Computed values

- In4AuNi(101) surface [#123], slab thickness = 11.0 Å: r2SCAN+rVV10 work function 4.17 eV
- ordered Sn0.375Ge0.5625Si0.0625 [#8], neutral Ge vacancy (VGe) (site 9 of 9), 32-atom supercell: DFT-LDA density of states within about 0.4 eV of the Fermi level 0.221 states/eV per atom
- WC-type MoN [#187], Zn-for-Mo substitution (ZnMo), with 12.5% zinc: WC density of states within about 0.4 eV of the Fermi level 0.442 states/eV per atom
- Hg4Sr3ZnO8 [R-3m]: DFT (PBEsol) volume 18.0 Å³ per atom
- Bi2SrO6(10-11) surface [#193], slab thickness = 8.8 Å: HISS ionization potential 9.16 eV
- GaIn2P3 [#146], neutral P-on-Ga antisite defect (PGa) (site 2 of 2), 24-atom cell, μi = μi(pure element): PBEsol+D3(BJ) (remark: doubtful: it includes the strain energy of another functional's geometry) formation energy 2.49 eV
- Ni6Pd2N, thin film exposing the (111) face, ~8 Å thick, indexed on the ordered crystal's axes, outermost Ni replaced by V: DFT (PBEsol) mean distance to the nearest neighbour 2.039 Å, height between the outermost atoms 6.658 Å, distance from a replaced site to the nearest atom of the rest of the film 1.929 Å
- Ru3Mo2W(11-20) surface [#187], slab thickness = 5.5 Å: GAM work function 4.23 eV
- NiRh2Ru7 [#156], Pt-for-Rh substitution (PtRh) (next to 6 Rh and 6 Ru), with 25% platinum: HSE06 hybrid DFT density of states within about 0.4 eV of the Fermi level 0.722 states/eV per atom
- Sn6Cu4AuCo(100) surface [#12], slab thickness = 18.7 Å: SG4 density of states within about 0.2 eV of the Fermi level 0.501 states/eV per atom
- AlGa2LaMg [#119]: DFT (PBEsol) volume 20.9 Å³ per atom
- AuPtRhTi(100) surface [#119], slab thickness = 11.9 Å: r2SCAN+SOC density of states within about 0.2 eV of the Fermi level 0.636 states/eV per atom
- V4MnAl [P4/mmm], (110) surface, 4.2 Å film: DFT (PBEsol) surface energy 2.53 J/m²
- InCsBr2 [#15]: PET-OMAD-S (machine-learned potential) (remark: without LO-TO splitting) highest zone-center phonon frequency 103 cm⁻¹
- SnPtTa4Te12 [P-1]: vdW-DF-C09 density of states within about 0.4 eV of the Fermi level 0.548 states/eV per atom
- SnPbK2GeSe4 [#8]: mBEEF mean electron effective mass 0.39 electron masses